H-terminated Si(001)-(2×1) under +1.5% biaxial strain, neutral As atom on Si's site, slab model with a 2.44 nm² lateral cell
functional: HSE06-D3(BJ)//r2SCAN+rVV10
remark: r2SCAN+rVV10 missed its lab check; its electronic state is in doubt
segregation energy from the ninth atomic layer to the top atomic layer (negative if favourable): 0.27 eV
segregation energy from the ninth atomic layer to the second atomic layer (negative if favourable): -0.04 eV
segregation energy from the ninth atomic layer to the third atomic layer (between the dimer rows) (negative if favourable): 0.17 eV
segregation energy from the ninth atomic layer to the third atomic layer (under a dimer row) (negative if favourable): -0.12 eV
segregation energy from the ninth atomic layer to the fourth atomic layer (between the dimer rows) (negative if favourable): 0.10 eV
segregation energy from the ninth atomic layer to the fourth atomic layer (under a dimer row) (negative if favourable): -0.06 eV